Computed values

Compound; Symmetry; Case; Theory; Result
anti-ThCr2Si2-type Er2BiO2; I4/mmm; -; PBEsol; "DOS near EF (about ±0.2 eV) 2.309 states/eV per atom; spin polarization near EF -94.42 %; maximum atom-resolved spin moment 2.715 Bohr magnetons"
CaPtN; No. 131; (110)-plane biaxial strain: +4.5%, cell clamped out of plane; r2SCAN; "DOS near EF (about ±0.2 eV) 0.310 states/eV per atom; strain-induced change in total energy 44.26 meV per atom; mean in-plane normal stress in the tension-positive convention 8.523 GPa"
CrB-type NiB; -; under +1.5% shear between [010] and [100]; LDA; "DOS near EF (about ±0.2 eV) 0.277 states/eV per atom; ⟨vF⟩ 4.646 10⁵ m/s; strain-induced change in total energy 0.785 meV per atom; shear stress 2.185 GPa"
Ta2GaC MAX phase; P63/mmc; +2.4% biaxial strain in the (0001) plane, other dimensions held; r2SCAN; "DOS near EF (about ±0.2 eV) 0.404 states/eV per atom; strain-induced change in total energy 22.28 meV per atom; mean in-plane normal stress in the tension-positive convention 9.741 GPa"